- Cs3PaU2O9 (P-3m1): r²SCAN mean Bader effective charge Q_B of Cs 0.82 e, mean Bader effective charge Q_B of Pa 2.95 e, mean Bader effective charge Q_B of U 2.80 e, mean Bader effective charge Q_B of O -1.22 e